wurtzite-stannite Cu<sub>2</sub>HgSiSe<sub>4</sub>, molybdenum substitutional on copper, 1 of 8 replaced / DFT (LDA) (remark: doubtful: it includes the strain energy of another functional's geometry) / substitution energy: 3.40 eV
Ga2NAs (R3m), (11-20) surface, 7.2 Å film / DFT-PBEsol / calculated smallest direct gap: 0.581 eV
hexagonal ScTiSnN(11-20) slab (P6<sub>3</sub>mc), 7.9 Å slab / GAM / density of states within about 0.2 eV of the Fermi level: 0.627 states/eV per atom
tetragonal Ta<sub>4</sub>CuTe<sub>4</sub>Se<sub>4</sub> (I-4m2) / DFT-PBEsol / density of states within about 0.4 eV of the Fermi level: 0.623 states/eV per atom
monoclinic Cd<sub>2</sub>ZnS<sub>2</sub>Te (Cm), neutral zinc antisite on the tellurium site, supercell of 36 atoms / r2SCAN0 / calculated widest gap near the Fermi level: 2.000 eV / calculated gap between filled and empty levels: 2.000 eV
rhombohedral NaLi<sub>2</sub>CoF<sub>6</sub> (R3), zinc substitutional on lithium (6-fold site), 1 of 8 replaced / DFT-PBEsol / lattice constant a: 5.155 Å / lattice constant c: 14.17 Å / mean distance from the doped site to its 6 nearest neighbours: 2.065 Å / change in volume per atom: 0.633 %
TiSiO4, (010) film, about 9 Å thick (on the ordered crystal's own axes), with S for the outermost O / DFT-HSE06 / calculated smallest direct gap: 1.748 eV
orthorhombic PbHgZn<sub>2</sub>Te<sub>4</sub> (Pmm2), neutral tellurium vacancy defect (next to 2 Hg and 2 Zn), 32-site supercell, all Δμ = 0 relative to the elemental phases / DFT-PBEsol / formation energy: 1.93 eV